Computed values

Al-terminated γ-TiAl(110) with subsurface interstitial B, indices of the four-atom cell, 1.5 B atoms/nm², most stable site up to 2.15 Å deep by RPBE on rescaled rev-vdW-DF2 geometries (remark: the same calculation in rev-vdW-DF2 missed its lab check on pure metals) -> E_abs = E(host + B) − E(host) − [E(BH3, gas) − 3/2 E(H2, gas)] -0.84 eV, energy relative to the B adatom -0.67 eV
subsurface interstitial F under the Nb(110) surface, 1.6 F atoms/nm², most stable site 2.15 to 4.3 Å deep by BEEF-vdW on rescaled rev-vdW-DF2 geometries (remark: the same calculation in rev-vdW-DF2 missed its lab check on pure metals) -> absorption energy E_abs of F referenced to HF(g) − 1/2 H2(g) (negative when exothermic) 0.97 eV, energy relative to the F adatom 2.97 eV
Ru/Si-terminated CsCl-type RuSi(110) slab with F in a subsurface interstitial position, 1.4 F/nm², most stable site at a depth of 2.15–4.3 Å by r²SCAN+rVV10 on rescaled rev-vdW-DF2 geometries (remark: the same calculation in rev-vdW-DF2 missed its lab check on pure metals) -> absorption energy E_abs of F referenced to HF(g) − 1/2 H2(g) (negative when exothermic) 4.41 eV, energy relative to the F adatom 5.39 eV
interstitial carbon impurity just beneath the (0001) face of titanium, 1.9 C atoms/nm², lowest-energy site within 2.15 Å below the surface by RPBE on rescaled rev-vdW-DF2 geometries (remark: the same calculation in rev-vdW-DF2 missed its lab check on pure metals; magnetic, but relaxed without spin) -> C incorporation energy referenced to gaseous CH4 minus 2 H2 (negative means exothermic) 0.08 eV, energy relative to the C adatom -0.73 eV
subsurface fluorine occupying an interstitial position in Al-terminated Al3Ti(110), 1.4 F/nm², most stable site at a depth of 2.15–5 Å by r²SCAN+rVV10 on rescaled rev-vdW-DF2 geometries (remark: the same calculation in rev-vdW-DF2 missed its lab check on pure metals) -> absorption energy E_abs of F referenced to HF(g) − 1/2 H2(g) (negative when exothermic) 0.78 eV, energy relative to the F adatom 2.39 eV
subsurface interstitial B under the Ni/Si-terminated NiSi(010) surface, axes b < a < c, 1.7 B atoms/nm², most stable site 2.15 to 4.3 Å deep by rev-vdW-DF2 (remark: this method missed its lab check on pure metals) -> E_abs = E(host + B) − E(host) − [E(BH3, gas) − 3/2 E(H2, gas)] 0.72 eV, energy relative to the B adatom 1.18 eV
subsurface interstitial S under the Co/Si-terminated CoSi2(110) surface, 1.2 S atoms/nm², most stable site up to 2.15 Å deep by BEEF-vdW on rescaled rev-vdW-DF2 geometries (remark: the same calculation in rev-vdW-DF2 missed its lab check on pure metals; metastable, as a structure with a displaced host atom lies over 1 eV lower) -> S absorption energy relative to H2S(g) − H2(g) (negative if exothermic) 3.04 eV, energy relative to the S adatom 4.20 eV